We ran r2SCAN+rVV10 on an Ir-for-Mg substitution in Mg₃CdTe₄ (P4̄3m, cubic) (alloy with an ordered atomic arrangement) and found that its shortest Ir–Te separation, defect charge +2 is 2.57 angstrom, its off-center distance of the Ir dopant, charge state +2 is 0.10 angstrom, its shortest Ir–Te separation, defect charge 0 is 2.67 angstrom, its off-center distance of the Ir dopant, charge state 0 is 0.01 angstrom, its shortest Ir–Te separation, defect charge -1 is 2.64 angstrom and its off-center distance of the Ir dopant, charge state -1 is 0.31 angstrom.

When an Ir-for-Cd substitution in CdTe is calculated with r2SCAN+rVV10 (remark: this charge state isn't settled), the shortest Ir–Te separation, defect charge +1 is 2.58 angstrom and the off-center distance of the Ir dopant, charge state +1 is 0.26 angstrom.